Al on N's site in a stack of monoclinic ZrO2(010) between TiN(001) electrodes, 2.4 Å from the electrode's outer plane at interface 1, at a site bonded to 5 Ti, 9.2×10¹³ per cm² | LAK (remark: one site in one model; the defect moves or rebonds away from this site; includes another atom's leaving its site; includes a wider rearrangement of the stack; not checked against measurements) | formation energy at the electrode's Fermi level (against fcc Al and N2 molecules) 3.46 eV
Mo on Al's site in a stack of amorphous Al2O3 between Mo(110) electrodes, amorphous Al2O3 region, 9.0 Å away from the last atomic plane of the electrode at interface 1, bonded to 4×O, 8.9×10¹³ cm⁻² | LAK (remark: one site in one model; includes a wider rearrangement of the stack; a lone defect's would differ; not checked against measurements) | formation energy at the electrode's Fermi level (against bcc Mo and fcc Al) 4.19 eV
interstitial H in a stack of amorphous Ta2O5 between TiN(001) electrodes with 5.2 more O per nm², 2.4 Å from the electrode's outer plane at interface 1, 8.6×10¹³ per cm² | r2SCAN meta-GGA (remark: one site in one model; not checked against measurements) | E^f at EF of the metal electrode, vs. H2 molecules -0.31 eV
vacant O site in a stack of non-crystalline HfO2 between TiN(111) contacts with 5.2×10¹⁴ more O atoms per cm², amorphous HfO2 region, 7.3 Å away from the last atomic plane of the electrode at interface 1, bonded to 3×Hf, 8.6×10¹³ cm⁻² | LAK (remark: one site in one model; includes a wider rearrangement of the stack; far spins add noise; not checked against measurements) | E^f at EF of the metal electrode, vs. O2 molecules 4.87 eV | reaction energy for O scavenging from this site by the electrode, interstitial incorporation in its interior (negative = exothermic) 6.26 eV | O scavenging energy with this site's O substituting at an already empty N site in the electrode (negative = energy gain) 0.08 eV | ΔE for O transfer from this site to the nearest interface (negative = exothermic) -1.06 eV
O on N's site in a stack of amorphous Al2O3 between TiN(001) electrodes with 5.2 more O per nm², in the electrode's outer plane at interface 1, at a site bonded to 5 Ti, 8.6×10¹³ per cm² | HSE06 hybrid DFT (remark: one site in one model; not checked against measurements) | defect formation energy at the electrode Fermi level, referenced to O2 and N2 molecules -2.36 eV
vacancy on an O site in a stack of (010)-oriented monoclinic HfO2 between W(110) electrodes, enriched by 5.6 O atoms per square nanometre, within the monoclinic HfO2 layer, d = 6.5 Å from the electrode's outermost plane, interface 1, 3 Hf neighbours, 9.4×10¹³ cm^-2 | r2SCAN meta-GGA (remark: one site in one model; not checked against measurements) | E^f at EF of the metal electrode, vs. O2 molecules 6.76 eV | reaction energy for O scavenging from this site by the electrode, interstitial incorporation in its interior (negative = exothermic) 6.92 eV | ΔE for O transfer from this site to the nearest interface (negative = exothermic) 2.70 eV
Al replacing Ti in the Ti3AlC(001)/m-HfO2(001)/Ti3AlC(001) MIM stack, electrode surface layer at interface 1, site coordination 4 Al + 1 C + 1 O, 7.5×10¹³/cm² | DFT (PBEsol) (remark: one site in one model; not checked against measurements) | formation energy with EF pinned to the electrode's Fermi level, against fcc Al and hcp Ti 1.11 eV
substitutional N at the O site in an amorphous SiO2 stack between W(110) electrodes with 1.8 extra O/nm², N = 8.8×10¹³ cm⁻², 1.3 Å from the electrode's outermost plane at interface 1, site with 1 Si and 2 W bonds | r2SCAN meta-GGA (remark: one site in one model; not checked against measurements) | defect formation energy at the electrode Fermi level, referenced to N2 and O2 molecules 2.05 eV